Simulation summary

Task: estimate the HSEsol result for a two-dimensional (2D) nanosheet of tetragonal YBiO2I2 [P4mm, no. 99] (3-layer).
Answer: computed direct band gap 2.419 eV